Simulation summary

When Fr2Se2S [Cmc21] is calculated with LDA+SOC (remark: doubtful: it includes the strain energy of another functional's geometry), the energy of mixing from Fr2Se3 and Fr2S3 in the Cmc21 structure is 31.04 meV/atom.